Simulation summary

We ran DFT (PBEsol) on a neutral tellurium vacancy (V_Te) (site 1 of 6) in SnGe2Te3 in Cm (supercell size: 36 atoms, reference: pure elements) and found that its E_f is 1.68 eV.
We ran r²SCAN+D3(BJ)-ATM on neutral interstitial copper (Cu_i) in PdCs2SeTe in Imm2 (supercell size: 35 atoms, reference: pure elements) and found that its E_f is 2.07 eV.
We ran DFT-LDA on Ni2Pt(010) in Cmcm (thickness t = 11.0 Å) and found that its magnetic moment per atom is 0.58 μ_B/atom.
When a neutral palladium antisite on the copper site (Pd_Cu) in AlCuPdRh in F-43m (periodic cell with 32 atoms) is calculated with r2SCAN meta-GGA, the average displacement of first-nearest-neighbor atoms away from the defect site is 0.060 Å and the largest displacement of a host atom is 0.069 Å.
When Pt3In4 in R-3m is calculated with OFR2, the DOS within ~0.4 eV of E_F is 0.415 states/eV per atom.
When Pt2Sc3Mg in Pmc2_1 is calculated with r²SCAN-L, the DOS within ~0.4 eV of E_F is 0.844 states/eV per atom.
When Zn4Ag(110) in I4/m (thickness t = 8.7 Å) is calculated with DFT (PBEsol) (remark: doubtful), the DOS within ~0.2 eV of E_F is 0.275 states/eV per atom.
We ran HSEsol on the (001) surface of cesium plutonyl chloride (Cs2PuO2Cl4) in C2/m (thickness t = 11.8 Å) and found that its magnetic moment per atom is 0.22 μ_B/atom.
We ran DFT-LDA on AuMg2BaSi in Fmm2 and found that its DOS within ~0.4 eV of E_F is 0.418 states/eV per atom.
We ran HSE06 hybrid DFT on the (010) surface of TiV2Mn in Immm (12.4 Å film) (remark: doubtful: it includes the strain energy of another functional's geometry) and found that its γ_surf is 2.89 J m-2.
When Ca4SnP in P4/mmm is calculated with DFT (PBEsol), the lowest optical-branch frequency at the BZ center (negative for an imaginary mode) is 89.52 cm^-1.
We ran MACE-MPA-0 (machine-learned potential) on Al5AgNi4 in P4/mmm and found that its B_0 is 138 GPa.